Computed values

CsCl in P63/mmc / PET-MAD-S 1.6 (machine-learned potential) / total energy with respect to the NaCl-type structure 54.62 meV/atom
gamma-GeTe in Pnma / PET-OMat-S (machine-learned potential) (remark: doubtful: it includes the strain energy of another functional's geometry) / total energy with respect to the NaCl-type structure -2.35 meV/atom